Simulation summary

[ωB97X-D3(BJ)] the gas-phase addition W((CH3)3CN)2(N(CH3)2)2 + H2O → W((CH3)3CNH)((CH3)3CN)(N(CH3)2)2(OH): Hirshfeld partial charge on the W atom of the first reactant = 0.65 e, r(H-O) for the reacting bond of reactant 2 = 0.96 Å, second-reactant Mayer bond order for the H–O bond that undergoes reaction = 1.00
[hybrid DFT (HSE06)] substitutional carbon (C_O) with additional hydrogen near the a-HfO₂/a-In₂O₃ heterointerface, a-In₂O₃ side of interface 1, d = 6.4 Å (remark: one site in one model; includes a wider rearrangement of the stack; an unsure charge correction; not checked against measurements): energy required to remove the H atom to a free neutral atom at fixed defect charge +5 = 4.37 eV, energy required to remove the H atom to a free neutral atom at fixed defect charge +4 = -1.05 eV
[RPBE at r2SCAN's lattice] zinc-blende GaAs (space group F-43m), N on As's site next to interstitial H, charge 0, C3v symmetry: H–N bond length at the defect (64-site supercell, single k-point) = 1.050 Å
[RPBE] NiAl (CsCl-type) Σ9[11̄0](221) STGB with Mo on Ni sites, GB solute coverage = 1.35 atoms nm⁻² (remark: not checked against measurements; a lower structure may exist): minimum E_seg with respect to an equivalent bulk NiAl site (negative if bound) = -0.40 eV
[r2SCAN+rVV10//rev-vdW-DF2] adsorbed Al(CH₂CHCH₂)(CH₃)₂ on Al-terminated Ni₂Al₃(101̄1) (remark: the same calculation in rev-vdW-DF2 missed its lab check on binding energies): ΔG_ads (harmonic approximation, 200 °C, 10 Pa) = -0.96 eV, ΔG_ads (harmonic approximation, 300 °C, 10 Pa) = -0.66 eV, ΔG_ads (harmonic approximation, 400 °C, 10 Pa) = -0.36 eV
[optB88-vdW//rev-vdW-DF2] H2 adsorbed on Mo(321) precovered with 1.8 PhEt per nm², 1.67 nm² cell, PhEt: ethylbenzene (remark: the same calculation in rev-vdW-DF2 missed its lab check on clean surfaces; it may split as it lands): adsorption energy (negative values indicate binding) = -0.27 eV
[HISS] interstitial In near the interface of amorphous SiO2 on amorphous InGaZnO4 (model 2), 0.6 Å into the amorphous SiO2 from interface 1, bonded to 6 O at charge +3, bonded to 6 O at charge +1 (remark: one site in one model; includes a wider rearrangement of the stack; not converged with the cell's size; the same calculation in HSE06 missed its lab check): defect level (+3/+1) above E_V of a-InGaZnO₄ = 2.96 eV
[DD-r2SCAN] monoclinic hafnium(IV) oxide, V_Hf-Hᵢ associate, total magnetic moment 0 μB for q = -1 and 1 μB for q = -2, metastable configuration at q = -2 (remark: one charge is never the lowest (negative U); from an extrapolated curve; such values missed their lab check): energy released on relaxing charge state -1 from the equilibrium geometry of charge state -2 to its own = 3.19 eV
[HSE06 on r2SCAN geometries] amorphous InGaZnO_x (In/Ga/Zn molar ratio 4/1/1), Zn atom (bonded to 4 O; 3.68 Å from the defect) at an O vacancy with one H 4.0 Å away (charge -1; as H on metal; the missing O was bonded to 4 In; the metals nearest to the vacant site are In at 1.7 Å, In at 1.9 Å, In at 2.0 Å, Zn at 3.7 Å and Ga at 3.8 Å) (remark: such values missed their lab check; a learned potential made the glass; metals trap two of the electrons, and in HSE06 such forms are almost never as stable as charge +1): QCC C_Q for Zn-67 = -27.0 MHz
[hybrid DFT (HSE06)] quartz-type germanium(IV) oxide, diffusion of interstitial Zn, path: the lowest for long-range travel along one line, charge +2 (remark: a rival form or path lies close; not checked against measurements): ΔV_m (> 0 if the migration barrier rises under compression) = -1.1 Å3, ∂E_m/∂ε_biax in the (001) plane, tensile strain positive = -5 meV/%, lowest (signed) strain coefficient of the migration energy among orientations, under uniaxial tension along [100] = -14 meV/%, maximum strain derivative of the migration barrier over orientations, uniaxial stress along [100] (tensile strain positive) = 23 meV/%
[DFT (r2SCAN)] InP (space group F-43m), Si on P's site at the In core of the 90° Shockley partial, Burgers vector 1/6⟨112⟩, line along ⟨110⟩, glide plane (111), core structure: glide set, with the double-period reconstruction, one defect per 16.7 Å of line (remark: this method missed its lab check in Si): defect–dislocation binding energy for q = 0, positive for attraction = 0.86 eV
[hybrid DFT (HSE06)] wurtzite GaN (space group P63mc), Li on Ga's site next to P on N's site, charge -1, spin 1/2, about C3v symmetry, nucleus: N with 3 Ga at 1.89 to 1.90 Å and 1 Li at 1.96 Å, 3.1 Å from the atom with the most spin, mean of 3 alike: l = 1 component of the spin population in the atom's PAW sphere = 0.060 electrons